Calculations on the (101) surface plane of Co4YBaP4 in P4/mmm, tetragonal (thickness t = 10.6 Å) with PET-OMat-S (machine-learned potential) yield a surface energy of 0.99 J/m2.
Calculations on the (110) surface of Nb2W2Mo in Fmm2 (9.1 Å film) with r2SCAN+SOC yield a work function of 4.00 eV.